SevenNet-l3i5 (machine-learned potential) predicts that Ca2ZrSnO6 in P4/mmm, No. 123 has a c44 of 64.13 GPa.

SevenNet-0 (machine-learned potential) predicts that Sc2RuBiO6 in R3, No. 146 has a compression modulus of 131 GPa.

PBEsol predicts that MgLa2Ge2 in P4/mbm (-2% uniaxial strain along [110]) has a strain averaged over the two transverse directions of 0.409 %.

GFN1-xTB (tight binding) predicts that HfSi5N8 in I-4, No. 82 (remark: without LO-TO splitting) has a top zone-centre optical mode of 855 cm⁻¹.

rev-vdW-DF2 predicts that PbZnSe2 in R3m, No. 160 (on the lattice of PbCdSe2) has a CBM effective mass of 0.13 m_0.

LDA gives Al3Nb3N8 in P-6, No. 174 (at 15 GPa) an average volume per atom of 12.4 Å3/atom.

PBEsol gives TaHfC2 in R-3m, No. 166 (on the lattice of TaNbC2) a density of states N(E) averaged over approximately EF ± 0.2 eV of 0.262 states/eV per atom, an average Fermi velocity of 7.743 10⁵ m/s, an intraband plasma frequency ωp (isotropic average) of 6.477 eV, an intraband plasma energy for polarisation parallel to the basal plane of 6.342 eV, an intraband plasma energy for polarisation parallel to the c axis of 6.738 eV and a mean ρ0 × λ over crystal directions of 9.685 10⁻¹⁶ Ω m².

HSE06 gives ZrTi2S6 in P-3m1, No. 164 a calculated bandgap of 0.83 eV.

LDA predicts that Zr5TiN6 in C2/m, No. 12 (+1.5% uniaxial strain along [001]) has a density of states N(E) averaged over approximately EF ± 0.4 eV of 0.348 states/eV per atom, a strain energy of 2.915 meV per atom and a σ_uniaxial (tensile > 0) of 5.584 GPa.

r²SCAN gives TaNbSi2 in R-3m, No. 166 (at 4 GPa) a volume change of -2.341 %.

PBE+rVV10L gives SrGaGeH in P3m1, No. 156 (+1% biaxial strain in the (10-10) plane) a calculated bandgap of 0.26 eV.

PBEsol predicts that TaVS5 in I4mm, No. 107 has a density of states N(E) averaged over approximately EF ± 0.2 eV of 0.590 states/eV per atom.